Q: What does r2SCAN give for Al4As2O9 (Pbam) (at 600 K)?
A: The lattice heat conductivity is 7.8 W m⁻¹ K⁻¹, the phonon thermal conductivity of the isotopically pure crystal is 7.8 W m⁻¹ K⁻¹, the lattice thermal conductivity at a grain size of 100 nm is 5.4 W m⁻¹ K⁻¹, the lattice thermal diffusivity is 2.4 mm²/s, the ρc_v is 3.28 MJ/(m³ K) and the C_v-weighted anharmonic phonon linewidth as % of frequency is 2.0.

Q: What does r²SCAN+rVV10 give for GeAsTe (Pnna, #52) (calculated at 300 K)?
A: The lattice heat conductivity is 2.3 W m⁻¹ K⁻¹, the phonon thermal conductivity of the isotopically pure crystal is 2.3 W m⁻¹ K⁻¹, the lattice thermal conductivity at a grain size of 100 nm is 1.5 W m⁻¹ K⁻¹, the lattice thermal diffusivity is 1.7 mm²/s, the ρc_v is 1.33 MJ/(m³ K) and the C_v-weighted anharmonic phonon linewidth as % of frequency is 0.85.

Q: What does r²SCAN+rVV10 give for ordered Mg0.5Cd0.5Te0.25Se0.75 (C2, #5) (calculated at 300 K)?
A: The lattice heat conductivity is 4.4 W m⁻¹ K⁻¹, the phonon thermal conductivity of the isotopically pure crystal is 4.5 W m⁻¹ K⁻¹, the lattice thermal conductivity at a grain size of 100 nm is 2.2 W m⁻¹ K⁻¹, the lattice thermal diffusivity is 3.2 mm²/s, the ρc_v is 1.36 MJ/(m³ K) and the C_v-weighted anharmonic phonon linewidth as % of frequency is 1.4.

Q: What does r2SCAN give for alpha-OsP4 (P21/c) (at 600 K)?
A: The κ_L along a is 8.7 W m⁻¹ K⁻¹, the phonon thermal conductivity along b is 8.9 W m⁻¹ K⁻¹ and the lattice thermal conductivity κ_l in the c direction is 11 W m⁻¹ K⁻¹.

Task: estimate the r²SCAN+rVV10 result for NiAs-type ScTe (P63/mmc) (at 600 K) (remark: metallic, and in good metals electrons carry most of the heat; by r2SCAN, their part is 17 W/(m K) at 300 K; the lattice part leaves out scattering by electrons, so may be too high).
Answer: lattice heat conductivity 5.0 W m⁻¹ K⁻¹, phonon thermal conductivity of the isotopically pure crystal 5.0 W m⁻¹ K⁻¹, lattice thermal conductivity at a grain size of 100 nm 3.9 W m⁻¹ K⁻¹, lattice thermal diffusivity 3.1 mm²/s, ρc_v 1.62 MJ/(m³ K) and C_v-weighted anharmonic phonon linewidth as % of frequency 2.6

Task: estimate the r²SCAN+U result for ZnCoPdO4 (Imma, #74) (calculated at 600 K).
Answer: κ_L along a 8.1 W m⁻¹ K⁻¹, phonon thermal conductivity along b 12 W m⁻¹ K⁻¹ and lattice thermal conductivity κ_l in the c direction 8.5 W m⁻¹ K⁻¹

Q: What does r2SCAN give for Ti5Si4 (P41212, #92) (calculated at 300 K) (remark: metallic, and in good metals electrons carry most of the heat; the lattice part leaves out scattering by electrons, so may be too high)?
A: The lattice heat conductivity is 9.0 W m⁻¹ K⁻¹, the phonon thermal conductivity of the isotopically pure crystal is 9.2 W m⁻¹ K⁻¹, the lattice thermal conductivity at a grain size of 100 nm is 5.5 W m⁻¹ K⁻¹, the lattice thermal diffusivity is 3.8 mm²/s, the ρc_v is 2.34 MJ/(m³ K) and the C_v-weighted anharmonic phonon linewidth as % of frequency is 0.48.

Task: estimate the r²SCAN+rVV10 result for Ca2ZnSb2 (Ibam, #72) (calculated at 600 K).
Answer: κ_L along a 0.99 W m⁻¹ K⁻¹, phonon thermal conductivity along b 0.95 W m⁻¹ K⁻¹ and lattice thermal conductivity κ_l in the c direction 1.2 W m⁻¹ K⁻¹

Q: What does r2SCAN give for Bi2MgPdO6 (P21/c) (at 300 K)?
A: The κ_L along a is 4.1 W m⁻¹ K⁻¹, the phonon thermal conductivity along b is 3.0 W m⁻¹ K⁻¹ and the lattice thermal conductivity κ_l in the c direction is 3.7 W m⁻¹ K⁻¹.

Q: What does r²SCAN+U give for Fe3OF5 (C2/m, #12) (calculated at 300 K)?
A: The κ_L along a is 6.8 W m⁻¹ K⁻¹, the phonon thermal conductivity along b is 6.0 W m⁻¹ K⁻¹ and the lattice thermal conductivity κ_l in the c direction is 6.4 W m⁻¹ K⁻¹.

Task: estimate the r²SCAN+rVV10 result for Al5Sb3Te3 (Pmm2, #25) (calculated at 600 K).
Answer: lattice heat conductivity 3.5 W m⁻¹ K⁻¹, phonon thermal conductivity of the isotopically pure crystal 3.6 W m⁻¹ K⁻¹, lattice thermal conductivity at a grain size of 100 nm 2.5 W m⁻¹ K⁻¹, lattice thermal diffusivity 2.7 mm²/s, ρc_v 1.32 MJ/(m³ K) and C_v-weighted anharmonic phonon linewidth as % of frequency 1.3

Task: estimate the r²SCAN+U result for Ba2CrWO6 (I4/mmm, #139) (calculated at 300 K).
Answer: κ_L along a 5.6 W m⁻¹ K⁻¹, phonon thermal conductivity along b 5.6 W m⁻¹ K⁻¹ and lattice thermal conductivity κ_l in the c direction 3.1 W m⁻¹ K⁻¹

Q: What does r2SCAN give for scheelite CaWO4 (calculated at 600 K)?
A: The lattice heat conductivity is 1.7 W m⁻¹ K⁻¹, the phonon thermal conductivity of the isotopically pure crystal is 1.7 W m⁻¹ K⁻¹, the lattice thermal conductivity at a grain size of 100 nm is 1.6 W m⁻¹ K⁻¹, the lattice thermal diffusivity is 0.58 mm²/s, the ρc_v is 2.91 MJ/(m³ K) and the C_v-weighted anharmonic phonon linewidth as % of frequency is 5.6.

Q: What does r2SCAN give for Ga2SeS2 (Cc, #9) (calculated at 600 K)?
A: The lattice heat conductivity is 3.0 W m⁻¹ K⁻¹, the phonon thermal conductivity of the isotopically pure crystal is 3.0 W m⁻¹ K⁻¹, the lattice thermal conductivity at a grain size of 100 nm is 1.9 W m⁻¹ K⁻¹, the lattice thermal diffusivity is 1.7 mm²/s, the ρc_v is 1.73 MJ/(m³ K) and the C_v-weighted anharmonic phonon linewidth as % of frequency is 2.9.

Q: What does r2SCAN give for GeIrTe (P21/c, #14) (calculated at 300 K)?
A: The κ_L along a is 17 W m⁻¹ K⁻¹, the phonon thermal conductivity along b is 20 W m⁻¹ K⁻¹ and the lattice thermal conductivity κ_l in the c direction is 19 W m⁻¹ K⁻¹.

Q: What does r²SCAN+rVV10 give for YInTeSe (R3m, #160) (calculated at 300 K)?
A: The κ_L along a is 1.1 W m⁻¹ K⁻¹, the phonon thermal conductivity along b is 1.1 W m⁻¹ K⁻¹ and the lattice thermal conductivity κ_l in the c direction is 0.55 W m⁻¹ K⁻¹.